DFT results

Mg5GaAl2 (space group Cmcm) by r²SCAN => 400–700 nm absorption cross section per volume of a sphere in water in the small-particle limit 4.8 μm²/μm³, 700–1350 nm absorption cross section per volume of a sphere in water in the small-particle limit 1.1 μm²/μm³
AgY (space group Pm-3m) by r²SCAN => 400–700 nm absorption cross section per volume of a sphere in water in the small-particle limit 34 μm²/μm³, 700–1350 nm absorption cross section per volume of a sphere in water in the small-particle limit 7.5 μm²/μm³
Ga3YZn4 (space group P4/mmm) by r²SCAN => 400–700 nm absorption cross section per volume of a sphere in water in the small-particle limit 11 μm²/μm³, 700–1350 nm absorption cross section per volume of a sphere in water in the small-particle limit 6.4 μm²/μm³
Ge4Ni3TiY2 (space group P-4m2) by r²SCAN => 400–700 nm absorption cross section per volume of a sphere in water in the small-particle limit 16 μm²/μm³, 700–1350 nm absorption cross section per volume of a sphere in water in the small-particle limit 5.0 μm²/μm³
BaBiP (space group Cmcm) by r2SCAN+rVV10 => 400–700 nm absorption cross section per volume of a sphere in water in the small-particle limit 31 μm²/μm³, 700–1350 nm absorption cross section per volume of a sphere in water in the small-particle limit 1.6 μm²/μm³
Ni2PtRh (space group I-4m2) by r²SCAN => 400–700 nm absorption cross section per volume of a sphere in water in the small-particle limit 11 μm²/μm³, 700–1350 nm absorption cross section per volume of a sphere in water in the small-particle limit 2.7 μm²/μm³
GeSiTi (space group Cmcm) by r²SCAN => 400–700 nm absorption cross section per volume of a sphere in water in the small-particle limit 8.6 μm²/μm³, 700–1350 nm absorption cross section per volume of a sphere in water in the small-particle limit 3.8 μm²/μm³
CDyRh3 (space group Pm-3m) by r²SCAN => 400–700 nm absorption cross section per volume of a sphere in water in the small-particle limit 11 μm²/μm³, 700–1350 nm absorption cross section per volume of a sphere in water in the small-particle limit 3.6 μm²/μm³
MoNbTa14 (space group Cmmm) by r²SCAN => 400–700 nm absorption cross section per volume of a sphere in water in the small-particle limit 17 μm²/μm³, 700–1350 nm absorption cross section per volume of a sphere in water in the small-particle limit 4.2 μm²/μm³
PdRh3Sc4 (space group P4/mmm) by r²SCAN => 400–700 nm absorption cross section per volume of a sphere in water in the small-particle limit 24 μm²/μm³, 700–1350 nm absorption cross section per volume of a sphere in water in the small-particle limit 6.2 μm²/μm³
Li2La2Si3 (space group Cmcm) by r²SCAN => 400–700 nm absorption cross section per volume of a sphere in water in the small-particle limit 12 μm²/μm³, 700–1350 nm absorption cross section per volume of a sphere in water in the small-particle limit 5.2 μm²/μm³
Cr2NiV3 (space group P4/mmm) by r²SCAN => 400–700 nm absorption cross section per volume of a sphere in water in the small-particle limit 7.9 μm²/μm³, 700–1350 nm absorption cross section per volume of a sphere in water in the small-particle limit 4.6 μm²/μm³